Simulation summary

compound & symmetry & case & functional & surface energy [J/m2] \\
\hline
Mg$_{23}$Sr$_6$ & No. 225 & (110) surface plane, outermost layer 2 Sr, subsurface a half-occupied layer of Mg and 2 Mg & DFT (r2SCAN) & 0.79 \\